formula; symmetry; system; theory; remark; surface energy [J/m²]
Mg₃ZnInAsSe₄(11-20) surface; R3m; -; r²SCAN; -; 0.51
HfBeGa₂(211) surface; P4/mmm; -; GGA-PBEsol; -; 1.75
LiTe₃(211) surface; Im-3m; -; r2SCAN+rVV10; -; 0.39
Zr₃Al₃N(100) surface; Fd-3m; -; r²SCAN; -; 1.97
Li₂Mg₁₂ScAlO₁₆(21-34) surface; R-3m; -; r2SCAN+rVV10; -; 1.93
Cr3C2N; P-62m; (22-41) surface, no spin; r²SCAN; -; 3.46
Be2TeSe; I-42d; (102) surface; r²SCAN; -; 0.47
KAl₃SnP₄(11-22) surface; P6₃mc; -; r2SCAN+rVV10; may be polar; 1.07